Calculated properties

Q: What does PBEsol on r2SCAN geometries give for the (0001) I2 intrinsic stacking fault in Zr in P6_3/mmc, no. 194 (compressed by 3% perpendicular to the plane, with the work term for that constant stress included) (remark: not checked against measurements)?
A: The fault energy is 198 mJ/m².

Q: What does HSE06 on r2SCAN geometries give for the coherent twin interface on the (111) plane in BN in F-43m, no. 216 (rotation twin, electron density of 10×10²⁰ /cm³ in the conduction band) (remark: not checked against measurements; the cell has little or no gap)?
A: The fault energy is 139 mJ/m².

Q: What does HSE06 on r2SCAN geometries give for the Holt IDB on the (10-10) plane of zinc sulfide ZnS in P6_3mc, no. 186 (after shear displacement parallel to the boundary plane, starting from the ideal structure) (remark: not checked against measurements)?
A: The fault energy is 2316 mJ/m².

Task: estimate the RPBE on r2SCAN geometries result for the intrinsic-type stacking fault on the (111) plane of Al in Fm-3m, no. 225 (compressed by 3% perpendicular to the plane, with the work term for that constant stress included) (remark: not checked against measurements).
Answer: fault energy 148 mJ/m²

Task: estimate the LDA on r2SCAN geometries result for the growth-type intrinsic stacking fault (I1) on (0001) in Ru in P6_3/mmc, no. 194 (normal strain of +3% across the plane (positive = tensile), σ⊥ held at the resulting value and its work included) (remark: not checked against measurements).
Answer: fault energy 294 mJ/m²

Q: What does LDA on r2SCAN geometries give for the stacking fault with (110) as the fault plane in tungsten silicide WSi2 in I4/mmm, no. 139 (translation vector 1/4[1-11], at a constant stress giving 3% elongation along the plane normal, with the work against it counted) (remark: the same calculation in r2SCAN missed its lab check)?
A: The fault energy is 524 mJ/m².

Q: What does r2SCAN give for the coherent twin interface on the (111) plane in SiC in F-43m, no. 216 (rotation twin, electron density of 2×10²⁰ /cm³ in the conduction band) (remark: not checked against measurements)?
A: The fault energy is 5.4 mJ/m².

Task: estimate the r2SCAN result for the intrinsic stacking fault on (111) in BAs in F-43m (under 3% tensile strain along the plane's normal, counting the work against that constant stress) (remark: not checked against measurements).
Answer: fault energy 20.0 mJ/m²

Task: estimate the r2SCAN result for the inclusion of four hexagonally stacked layers on (111) in InAs in F-43m (both faces together) (remark: not checked against measurements).
Answer: fault energy 59.7 mJ/m² and fault energy before relaxation 60.6 mJ/m²

Q: What does r2SCAN give for the (110) antiphase boundary in cadmium telluride CdTe in F-43m, no. 216 (after shear displacement parallel to the boundary plane, starting from the ideal structure) (remark: not checked against measurements)?
A: The fault energy is 977 mJ/m².

Task: estimate the LDA on r2SCAN geometries result for the extrinsic stacking fault (ESF) on (111) in aluminum antimonide AlSb in F-43m, no. 216 (remark: not checked against measurements).
Answer: fault energy 20.1 mJ/m²

Task: estimate the r2SCAN result for the (0001) I3 (T2) stacking fault in Hf in P6_3/mmc, no. 194 (remark: not checked against measurements).
Answer: fault energy 402 mJ/m² and fault energy before relaxation 415 mJ/m²